Relaxed structures from a DFT study of the aqueous cleavage of the Si-O bond of SiH(OSiH3)2-OSiH3 (a cluster model of hydrogen silsesquioxane) by HF2⁻; 3 further explicit waters

They can include metastable forms and fragments. Learned potentials proposed many of the starting structures.

The reactants' complex (2 F, 17 H, 6 O and 4 Si atoms, charge -1, singlet), relaxed in B3LYP-D4 in a continuum of water:
29
pbc="F F F"
Si 3.012 -0.842 -1.69
O 1.813 -0.586 -0.572
Si 1.386 0.346 0.701
O 0.57 1.638 0.183
Si 0.261 3.254 0.101
O 0.376 -0.535 1.635
Si 0.264 -2.022 2.366
F -1.575 0.755 -2.557
F -2.567 1.893 -0.843
O -2.394 0.501 1.432
O -0.731 -1.629 -1.72
O -2.729 -2.03 0.205
H 4.312 -0.417 -1.12
H 2.712 -0.058 -2.91
H 3.031 -2.287 -2.004
H 2.583 0.74 1.456
H -0.076 3.609 -1.294
H -0.848 3.6 1.016
H 1.482 3.99 0.514
H 0.28 -3.087 1.339
H -1.002 -2.044 3.126
H 1.416 -2.197 3.283
H -2.069 1.331 -1.7
H -1.445 0.336 1.567
H -2.439 1.051 0.613
H 0.117 -1.452 -1.279
H -1.019 -0.746 -2.059
H -2.704 -1.17 0.679
H -2.015 -1.942 -0.466

An intermediate (2 F, 17 H, 6 O and 4 Si atoms, charge -1, singlet), relaxed in B3LYP-D4 in a continuum of water:
29
pbc="F F F"
Si 1.428 -0.18 -1.84
O 1.208 -0.05 -0.209
Si 0.271 0.852 0.826
O -0.152 2.36 0.283
Si 0.487 3.878 0.269
O -1.325 0.263 -0.126
Si -2.294 1.22 -1.095
F -1.741 -2.053 0.143
F 1.594 1.41 1.737
O -0.477 -2.734 2.398
O 0.239 -3.538 -0.996
O 1.979 -2.53 1.09
H 1.82 1.14 -2.391
H 0.196 -0.635 -2.525
H 2.516 -1.159 -2.06
H -0.328 0.195 1.992
H 0.559 4.434 1.641
H 1.842 3.873 -0.332
H -0.414 4.717 -0.555
H -2.973 2.271 -0.307
H -1.514 1.821 -2.198
H -3.312 0.303 -1.664
H -1.54 -0.815 -0.019
H -0.577 -1.986 3.007
H -1.003 -2.478 1.601
H 0.96 -3.314 -0.373
H -0.517 -3.011 -0.655
H 1.893 -1.639 0.702
H 1.174 -2.615 1.653

An intermediate (2 F, 17 H, 6 O and 4 Si atoms, charge -1, singlet), relaxed in B3LYP-D4 in a continuum of water:
29
pbc="F F F"
Si 2.484 0.176 -0.648
O 0.967 -0.311 -0.201
Si -0.54 0.444 -0.314
O -1.033 0.849 -1.856
Si -0.871 2.153 -2.845
O -1.4 -1.088 -0.357
Si -1.695 -2.076 -1.634
F 0.299 2.042 -0.199
F 1.463 0.13 3.65
O 1.114 2.616 2.38
O 0.937 -1.712 2.202
O -1.72 -2.184 2.101
H 2.465 0.806 -1.989
H 3.076 1.112 0.336
H 3.318 -1.049 -0.697
H -1.253 0.835 0.918
H 0.547 2.423 -3.184
H -1.472 3.371 -2.245
H -1.603 1.832 -4.095
H -2.033 -3.42 -1.098
H -0.51 -2.209 -2.523
H -2.843 -1.605 -2.451
H -1.72 -1.76 1.204
H 0.837 2.427 1.461
H 1.228 1.737 2.791
H 0.992 -1.337 1.293
H 1.227 -0.668 3.035
H -2.236 -1.586 2.664
H -0.026 -1.947 2.301

An intermediate (2 F, 17 H, 6 O and 4 Si atoms, charge -1, singlet), relaxed in B3LYP-D4 in a continuum of water:
29
pbc="F F F"
Si 1.58 1.73 1.077
O 1.211 0.524 -0.027
Si -0.073 0.642 -1.405
O -0.191 2.247 -0.996
Si -1.146 3.529 -1.395
O -1.046 -0.42 -0.564
Si -2.465 -1.174 -0.967
F -1.201 0.795 -2.698
F 2.32 -1.554 0.079
O -0.667 -0.889 2.258
O 1.853 -2.092 2.65
O 0.5 -3.489 -0.454
H 2.251 2.869 0.413
H 0.38 2.187 1.805
H 2.526 1.101 2.029
H 0.954 0.114 -2.316
H -2.578 3.21 -1.178
H -0.938 3.928 -2.807
H -0.753 4.649 -0.507
H -2.767 -2.116 0.135
H -2.331 -1.931 -2.234
H -3.572 -0.196 -1.085
H -0.679 -0.704 1.299
H 2.121 -1.957 1.71
H 0.2 -1.32 2.421
H 1.749 -0.458 0.028
H 1.761 -3.051 2.748
H 1.15 -2.772 -0.275
H -0.151 -3.404 0.259
